Calculated properties

MnPt₃ in P6₃/mmc, hexagonal was studied in r2SCAN, where its bulk modulus equals 220 GPa. Mn6Te5S in R3 (+1.6% uniaxial strain along [11-20]) was studied in HSE06, where its lattice constant a equals 7.066 Å, its lattice constant c equals 19.72 Å, its density equals 5.779 g/cm³, its mean distance to the nearest neighbour equals 2.774 Å, its shortest distance from Te to its first shell of neighbours equals 2.832 Å and its longest distance from Te to its first shell of neighbours equals 3.077 Å. Within HLE17, K₂BaTa₂O₇ in I4/mmm, tetragonal is found to have a computed band gap of 2.21 eV. Experimentally, NpAl2 (Fd-3m) has an ordered moment of 1.6 μB (MgCu2 type, for Np). NpAl₂ in Fd3̄m, cubic was studied in r2SCAN, where its density of states within about 0.2 eV of the Fermi level equals 0.786 states/eV per atom, its spin polarisation near the Fermi level equals 37.65 % and its largest spin moment on one atom equals 3.901 μB. Fe4Co3Pt in I4/mmm was studied in r2SCAN, where its net magnetic moment equals 2.18 μB/atom. Co₄P₄Se₃S in R3, rhombohedral was studied in PBEsol, where its computed smallest direct gap equals 1.227 eV. Within r2SCAN, ZrNbO₄ in R3̄m, rhombohedral (under uniaxial strain of +2% in the [0001] direction) is found to have a volume of 10.7 Å³/atom. Zr₂TaMn₃ in P4/mmm, tetragonal was studied in r2SCAN (remark: doubtful: the cells may be in different spin or electronic states, so their differences needn't come from the stated change), where its net magnetic moment equals 0.93 μB/atom. Within PBEsol, Ag9Au in Pmmm is found to have a formation energy of -0.01 eV/atom. Ni₉AlSn₂ in I4/mmm, tetragonal (ordered, space group I4/mmm, 67% unlike pairs) was studied in PBEsol, where its formation energy equals -0.29 eV/atom. Pd₂Cu₃In₃ in P6̄2m, hexagonal was studied in r2SCAN, where its density equals 9.304 g/cm³, its mean distance to the nearest neighbour equals 2.650 Å, its lattice constant a equals 6.831 Å, its lattice constant c equals 3.303 Å and its mean distance from the Cu site to its 12 nearest neighbours equals 2.900 Å. TlAgMnSnI₆ in R3, rhombohedral was studied in WC, where its net magnetic moment equals 0.50 μB/atom. Pt5Al in P4/mmm was studied in PBEsol, where its lattice constant a equals 2.783 Å, its lattice constant c equals 11.40 Å, its density equals 18.85 g/cm³ and its mean distance to the nearest neighbour equals 2.682 Å. Within rVV10, AsOF in Cc, monoclinic is found to have a volume of 16.3 Å³/atom. TaWRuNi₅ in Amm2, orthorhombic was studied in MACE-MPA-0 (machine-learned potential) (remark: without LO-TO splitting), where its highest zone-center phonon frequency equals 214 cm-1. Y₆C₂N in C2/m, monoclinic was studied in N12, where its density of states within about 0.2 eV of the Fermi level equals 0.848 states/eV per atom. Zr2Ag2In3Sn in Fmmm was studied in rMS-RPBEl, where its density of states within about 0.2 eV of the Fermi level equals 0.353 states/eV per atom. Within PET-OMat-S (machine-learned potential), In₅NAs₄ in I4/mmm, tetragonal is found to have a shear modulus (Hill average) of 22.38 GPa, a Young's modulus (Hill average) of 59.11 GPa, an elastic constant C11 of 94.32 GPa, an elastic constant C12 of 58.73 GPa, an elastic constant C13 of 33.77 GPa and an elastic constant C33 of 69.41 GPa. A two-dimensional (2D) nanosheet of WSeTe was studied in PBEsol (remark: doubtful), where its ionization energy equals 4.66 eV. Hf₃Zr₂N₄ in C2/m, monoclinic was studied in WC (remark: doubtful: it includes the strain energy of another functional's geometry), where its formation energy equals -1.95 eV/atom. Within PBEsol, Y₂ScInN₄ in C2/m, monoclinic is found to have a mean electron effective mass of 0.37 m_e. Sc₄SeSTe₄ in Pm, monoclinic was studied in HSE06+D3, where its mean distance from the Sc site to its first shell of neighbours equals 2.840 Å. Within PBEsol, SbAlPAs in I4₁md, tetragonal is found to have a formation energy of -0.07 eV/atom. In the lab, unstrained SiSe2 (phase not stated) shows a band gap of 2.4 eV. Within HSE06+D3, SiSe₂ in P3̄m1, trigonal (uniaxial ε_[112̄0] = -3%, ε_⊥ = 0) is found to have a computed band gap of 0.81 eV.